Calculated properties

When orthorhombic Ir2 Y2 Zr1 in Immm is calculated with DFT (r2SCAN), the plasma frequency is 3.81 eV, the Fermi velocity vF (rms) is 4.18 ×10⁵ m/s, the product of resistivity and mean free path is 14.9 ×10⁻¹⁶ Ω m², the lowest Drude plasma frequency is 2.59 eV, the plasma frequency along the direction where it is highest is 4.63 eV and the product of bulk resistivity and mean free path (ρ0λ) along the optimal axis is 11.5 ×10⁻¹⁶ Ω m².
When tetragonal In1 Ni9 Sb2 in P4/mmm is calculated with DFT (r2SCAN), the C11 is 279 GPa, the C12 is 136 GPa, the C13 is 140 GPa, the C33 is 272 GPa, the C44 is 99.1 GPa and the C66 is 93.9 GPa.
We ran DFT (r2SCAN) on triclinic As2 Mn1 Pd3 in P-1 and found that its largest sphere-integrated spin magnetic moment is 3.64 μ_B.
We ran r²SCAN+rVV10 on La6AuS5 in C2/m and found that its orbital-resolved DOS at EF for La 5d (eV⁻¹ per La atom) is 0.75, its orbital-resolved DOS at EF for La 4f (eV⁻¹ per La atom) is 0.13, its orbital-resolved DOS at EF for Au 5d (eV⁻¹ per Au atom) is 0.043 and its orbital-resolved DOS at EF for S 3p (eV⁻¹ per S atom) is 0.069.
When orthorhombic Ba1 O6 P2 in P212121 is calculated with r²SCAN + spin-orbit coupling, the valence-band spin splitting is 0.00 meV and the conduction-band spin splitting is 0.00 meV.
We ran r²SCAN+rVV10 on monoclinic Cl6 Cs1 Rb1 Sn2 in C2/c and found that its zz component of the Cs electric-field-gradient tensor in its principal axis system is 6.62 ×10²¹ V/m², its Cs quadrupolar asymmetry parameter ηQ is 0.93, its magnitude of e²qQ/h at the Cs site is 0.549 MHz, its highest nuclear quadrupole resonance frequency of cesium is 0.107 MHz, its zz component of the Rb electric-field-gradient tensor in its principal axis system is -1.85 ×10²¹ V/m² and its Rb quadrupolar asymmetry parameter ηQ is 0.18.
We ran r²SCAN+rVV10 on monoclinic Ca5 Pb1 Se6 in C2/m and found that its hole effective mass at 13° from the a* axis is 1.6 m_0, its m*h,b is 2.2 m_0 and its mh* (13° from c) is 4.0 m_0.
When rhombohedral B12 Br1 H12 Rb3 in R-3m is calculated with DFT (r2SCAN), the conduction-band density-of-states effective mass is 0.43 m_0, the conduction-band effective DOS at 300 K is 7.1e+18 per cm³, the gap to the next-higher conduction band is 0.69 eV, the mh* is 3.5 m_0, the DOS effective mass m*_DOS (holes) is 8.9 m_0 and the Nv at 300 K is 6.7e+20 per cm³.